With DFT-r2SCAN, we obtain for fcc Ir Σ5 (001) twist grain boundary containing Sn (one solute per 0.74 nm² of GB, occupying the Ir site that is most compressed) (remark: this method missed its lab check) an energy change on moving the solute from a substitutional site in bulk Ir to the segregation site of 0.17 eV.
With RPBE, we obtain for P at the Ir/α-Al2O3 coincidence phase boundary, (111) plane of Ir against the Al-terminated (0001) plane of α-Al2O3 (solute coverage 1 atom per 0.77 nm², 3:1 coincidence cell, 30° rotation, Al2O3 strained -1.1% and -1.1%) (remark: not checked against measurements; an idealized interface, with no sites tried inside the Al2O3; the cell's two interfaces act on each other across the thin layer) a segregation energy at the most stable site, relative to a substitutional site in bulk Ir (negative = favorable segregation) of -1.20 eV.